Computed values

[r²SCAN+U] tetragonal Cl2 Co1 O2 Sr2 (No. 139): mean atomic volume = 18 Å3/atom